Computed values

(111)-oriented L12 Ag$_3$In surface, film 9.6 angstroms in thickness by DFT-LDA (remark: doubtful) → density of states within about 0.2 eV of the Fermi energy 0.404 states/eV per atom
(0001)-oriented Nb$_3$Te$_4$ surface in P6$_3$/m, No. 176, film 3.6 angstroms in thickness by DFT (PBE) → density of states within about 0.2 eV of the Fermi energy 0.762 states/eV per atom
(111)-oriented LiGa$_3$ surface in Pm$\bar{3}$m, No. 221, film 4.6 angstroms in thickness by DFT (PBEsol) (remark: doubtful) → density of states within about 0.2 eV of the Fermi energy 0.384 states/eV per atom
TiSi, (010)-cut slab, around 10 angstroms thick, outermost titanium swapped out for molybdenum by SCAN → density of states within about 0.2 eV of the Fermi energy 0.798 states/eV per atom
(001)-oriented MnP-type NiSi surface, film 8.3 angstroms in thickness by DFT (PBEsol) → density of states within about 0.2 eV of the Fermi energy 0.475 states/eV per atom
SrAg$_4$Sb$_2$ in R$\bar{3}$m, No. 166 by DFT (PBEsol) → density of states within about 0.2 eV of the Fermi energy 0.174 states/eV per atom
2H-TaS$_2$, ultrathin sheet, 3 monolayers by DFT (PBE) → density of states within about 0.2 eV of the Fermi energy 0.735 states/eV per atom
(001)-oriented rock-salt HfN surface in Fm$\bar{3}$m, No. 225, film 6.7 angstroms in thickness by DFT (PBEsol) → density of states within about 0.2 eV of the Fermi energy 0.310 states/eV per atom
Cu, (0001) film, about 13 Å thick, with Rh for the outermost Cu by DFT (PBE) → density of states within about 0.2 eV of the Fermi energy 0.959 states/eV per atom
(0001)-oriented hcp Gd surface in P6$_3$/mmc, No. 194, film 5.8 angstroms in thickness by r2SCAN meta-GGA (remark: doubtful) → density of states within about 0.2 eV of the Fermi energy 1.393 states/eV per atom, electron spin polarization in an energy window around E$_F$ 51.86 %
Pd7Ga3 in C2/m, (010) surface, 4.1 Å film by r2SCAN meta-GGA → density of states within about 0.2 eV of the Fermi energy 0.432 states/eV per atom
AgIn$_2$, (101)-cut slab, roughly 9 angstroms thick by DFT-LDA (remark: doubtful) → density of states within about 0.2 eV of the Fermi energy 0.388 states/eV per atom
Fe4Co in I4/m, (110) surface, 13.3 Å film by DFT (PBEsol) → density of states within about 0.2 eV of the Fermi energy 0.806 states/eV per atom, electron spin polarization in an energy window around E$_F$ -23.57 %, maximum site-projected spin moment 2.929 μB
NbMo, (100)-cut slab, around 8 angstroms thick, outermost molybdenum swapped out for tantalum by DFT (PBEsol) (remark: doubtful) → density of states within about 0.2 eV of the Fermi energy 1.037 states/eV per atom
ScAgGe, (10$\bar{1}$0)-cut slab, approximately 8 Å thick, indexed in the ordered unit cell, with Zn on the outermost Ag sites by DFT-LDA → density of states within about 0.2 eV of the Fermi energy 0.771 states/eV per atom
TaWMoSi$_6$ in Fmm2, No. 42 by r2SCAN meta-GGA → density of states within about 0.2 eV of the Fermi energy 0.257 states/eV per atom
IrCoSi2, (001) film, about 9 Å thick, with Pd for the outermost Ir by WC → density of states within about 0.2 eV of the Fermi energy 0.454 states/eV per atom
(110)-oriented B2 WMo surface, film 17.9 angstroms in thickness by DFT (PBE) → density of states within about 0.2 eV of the Fermi energy 0.641 states/eV per atom
(010)-oriented RuNi$_3$N surface in C2/m, No. 12, film 8.9 angstroms in thickness by DFT (PBE) → density of states within about 0.2 eV of the Fermi energy 0.986 states/eV per atom
HfSnSe$_2$Te$_2$ in Pm, No. 6, ultrathin sheet, 2 monolayers by PBE+D3(BJ) (remark: doubtful) → density of states within about 0.2 eV of the Fermi energy 0.240 states/eV per atom
V$_3$GeN in Cmcm, No. 63 by WC → density of states within about 0.2 eV of the Fermi energy 0.764 states/eV per atom
(100)-oriented Hf$_2$CSi surface in Imm2, No. 44, film 4.6 angstroms in thickness by DFT (PBEsol) → density of states within about 0.2 eV of the Fermi energy 0.761 states/eV per atom
(10$\bar{1}$1)-oriented Ir$_4$Cd surface in R$\bar{3}$m, No. 166, film 9.5 angstroms in thickness by r2SCAN meta-GGA → density of states within about 0.2 eV of the Fermi energy 1.084 states/eV per atom
(11$\bar{2}$0)-oriented PbSiGe$_2$ surface in R3m, No. 160, film 8.5 angstroms in thickness by DFT (PBE) (remark: doubtful) → density of states within about 0.2 eV of the Fermi energy 0.237 states/eV per atom